{"compound": "amorphous LaTaO4 deposited on 4H-SiC", "method": "r2SCAN with hybrid band edges", "remark": "a learned potential made the glass", "valence-edge offset (hole barrier) [eV]": 2.198}
{"compound": "amorphous Ta0.7Sm0.3O2.2 deposited on 4H-SiC", "method": "r2SCAN with hybrid band edges", "remark": "a learned potential made the glass; 4f levels left out", "valence-edge offset (hole barrier) [eV]": 2.277}